First-principles data

tetragonal Co1 Fe5 Ni3 Pt1 (space group P4mm, no. 99), (001) biaxial strain, ε = +1.6% by optB88-vdW => net magnetic moment μ 1.71 μB per atom
tetragonal Au1 In2 Ti3 (space group P4/mmm, no. 123), (001) biaxial strain, ε = -3% by LDA => density of states N(E) averaged over approximately EF ± 0.2 eV 1.027 states/eV per atom
monoclinic Ir1 Mn1 O4 (space group P2/m, no. 10), (100) biaxial strain, ε = +2% by mBEEF (remark: doubtful) => net magnetic moment μ 0.34 μB per atom
rhombohedral I1 Na1 O2 Sr2 (space group R-3m, no. 166), same cell size and shape as Sr2AgO2I by r2SCAN => computed bandgap energy 2.14 eV
rhombohedral Co1 Ir1 Zr2 (space group R-3m, no. 166), +2.25% shear, axes [110] and [001] by BEEF-vdW => net magnetic moment μ 0.00 μB per atom
trigonal Ba2 Pb1 S3 (space group P-3m1, no. 164), 17% unlike-species pairs, P-3m1 ordering by CAM-B3LYP (remark: doubtful: it includes the strain energy of another functional's geometry) => ΔE relative to the P-3m1 ordered structure (33% unlike pairs) 0.954 meV per atom
monoclinic Cd1 Ge1 Se4 Sn2 (space group Pm, no. 6), same cell size and shape as Sn2GeZnSe4 by r2SCAN0 => computed lowest direct band-gap energy E_dir 0.618 eV
tetragonal N1 Pu1 Te1 (space group P4/nmm, no. 129) by HSE06+D3(BJ) => computed bandgap energy 0.00 eV
monoclinic Fe1 Pt1 Se4 (space group P2_1/c, no. 14) by r2SCAN (remark: doubtful) => volume per atom 17.7 Å³ per atom
Pd4In3 (space group I4/mmm), on the lattice of Ag4In3 by PBEsol+DMFT => long-time d-shell moment in the paramagnet (maximum over sites) 0.007 μB, maximum short-time (τ = 0) d-shell moment 0.627 μB, effective mass enhancement 1.007
orthorhombic Al1 Co2 Rh2 Ti2 Zn1 (space group Imma, no. 74) by LDA (remark: doubtful: it includes the strain energy of another functional's geometry) => formation enthalpy -0.71 eV/atom
monoclinic Au2 Sc2 Zn3 (space group C2/m, no. 12), (100) biaxial strain, ε = -2.4% by r2SCAN => d_max from Zn to its first coordination shell 2.674 Å, strain perpendicular to the (100) plane 2.920 %